DFT results

formula, system, method, remark, result
otherwise H-covered Si(110), "band of the Si-H stretch of SiH2 bonded to Cl and Ge (2 modes per cell) at the reacting site before the step SiH2Cl* → SiH* + HCl(g) (at two bonded surface atoms (Ge-SiH2Cl and Ge-H)), 1.3 nm² cell", PBEsol, "not checked against measurements; rough, from few k-points", in-plane IR intensity per cell (x + y) 280 km/mol
α-cristobalite SiO₂(101) surface with 4.9 single silanol groups per nm², "band of the Si-O stretch of OH bonded to Si (mixed with the bend of OH bonded to Si; motion of the slab's own bonds; 4 modes per cell) at the reacting site before the step O-H* + Hf(MeCp)2Me(OMe) → O-Hf(MeCp)2(OMe)* + CH4, simulation cell of 1.6 nm²", r2SCAN+rVV10, not checked against measurements, surface-normal component of the infrared intensity per cell 370 km/mol
"OH-covered monoclinic HfO₂(1̄11) (2.3 terminal OH nm⁻², 2.3 bridging OH nm⁻²)", "band of the Hf-Cl stretch of Cl bonded to Hf (one mode per cell) at the reacting site before the step (O)2HfCl2* + H2O → (O)2HfCl(OH)* + HCl (earlier: HfCl4 binds at O-H and loses Cl as HCl, then the grafted group loses Cl as HCl to another O-H), simulation cell of 1.3 nm²", r2SCAN+rVV10, not checked against measurements, surface-normal component of the infrared intensity per cell 14 km/mol
H-terminated Ge(100)-(2×1) (one H per dimer atom), "band of the Mo-Cl stretch of Cl bonded to Mo (mixed with the skeletal bend at Mo bonded to Cl, Ge and two O; one mode per cell) at the reacting site after the step Ge-H* + MoO2Cl2 → Ge-MoO2Cl* + HCl, simulation cell of 1.3 nm²", PBEsol, "not checked against measurements; the product may have lower forms; rough, from few k-points", in-plane IR intensity per cell (x + y) 50 km/mol
AlN(0001) surface with 75% of the surface Al sites terminated by NH₂ and 25% by NH₃, "band of the Al-N stretch of NH2 bonded to Al (mixed with the motion of the slab's own bonds; the higher in wavenumber of 2 such; one mode per cell), simulation cell of 1.0 nm²", r2SCAN+rVV10, "not checked against measurements; the slab has an unscreened polarization field; less sure, as it couples to atoms that were held", surface-normal component of the infrared intensity per cell 260 km/mol
pristine Ru(0001) slab, "band of the N-H stretch of NH bonded to N and two Ru (one mode per cell) at the reacting site after the step N2H4 → NHNH2* + H* (N2H4 dissociates at a bond to H), simulation cell of 1.0 nm²", PBEsol, not checked against measurements; the product may have lower forms, surface-normal component of the infrared intensity per cell 3.0 km/mol
"hydroxylated α-Al2O3(0001), with 15.3 bridging OH per nm²", "band of the bend of OH bonded to two Al (mixed with the bend of OH bonded to two Al and Hf; the lower in wavenumber of 2 such; one mode per cell) at the reacting site after the step O-H* + HfCl4 → O-HfCl3* + HCl, 1.4 nm² cell", r2SCAN+rVV10, not checked against measurements; the product may have lower forms, surface-normal component of the infrared intensity per cell 19 km/mol
β-Si3N4(0001) with 6.0 NH2 and 6.0 NH per nm², "band of the bend of NH bonded to two Si (the lower in wavenumber of 2 such; one mode per cell) at the reacting site before the step N-H* + SiMe3Cl → N-SiMe2Cl* + CH4, 1.5 nm² cell", PBEsol, "not checked against measurements; less sure, as it couples to atoms that were held; rough, from few k-points", in-plane IR intensity per cell (x + y) 32 km/mol